RPBE on r2SCAN+rVV10 geometries gives the W(110)/wz-Al0.67Sc0.33N(0001)/W(110) heterostructure under short-circuit conditions (8 cation planes thick, ordered alloy with zigzag chains of the rarer cation, bcc W strained to fit the film, abrupt single-domain model, with 1/3 N added for each outermost cation at its top interface, polarized away from the top interface) (remark: not checked against measurements; includes any change in the interface's reconstruction) an uncorrected E_form relative to the stoichiometric interface, with the nitrogen chemical potential set by N2 at 0 K of -0.11 eV per N added. LDA on r2SCAN+rVV10 geometries predicts that a shorted capacitor of wurtzite AlN (0001) between Pt(111) electrodes (8 cation planes thick, fcc Pt strained to fit the film, abrupt single-domain model, with 2/3 N added for each outermost cation at its top interface, polarized away from the top interface) (remark: not checked against measurements; an electrode reconstructed; an electrode reconstructed in the reference capacitor; includes any change in the interface's reconstruction) has an uncorrected E_form relative to the stoichiometric interface, with the nitrogen chemical potential set by N2 at 0 K of 1.57 eV per N added. LDA on r2SCAN+rVV10 geometries gives a shorted capacitor of polar (Pca21) Hf0.5Zr0.5O2 (001) between Si-ended CoSi2(001) electrodes (8 cation planes thick, ordered alloy, fluorite-type CoSi2 strained to fit the film, abrupt single-domain model, polarization counted from cubic fluorite, with 1/2 N added for each outermost cation at its top interface, polarized toward the top interface) (remark: not checked against measurements; the electrode is strained by up to 5.1%; includes any change in the interface's reconstruction) an uncorrected E_form relative to the stoichiometric interface, with the nitrogen chemical potential set by N2 at 0 K of -1.04 eV per N added. PBEsol with a finer k-mesh on r2SCAN+rVV10 geometries gives wurtzite Al0.67Sc0.33N(0001) sandwiched between short-circuited Ru(0001) electrodes (8 cation planes thick, ordered alloy with zigzag chains of the rarer cation, hcp Ru strained to fit the film, abrupt single-domain model, with 1 N added for each outermost cation at its top interface, polarized toward the top interface) (remark: not checked against measurements; includes any change in the interface's reconstruction) an uncorrected E_form relative to the stoichiometric interface, with the nitrogen chemical potential set by N2 at 0 K of -1.00 eV per N added.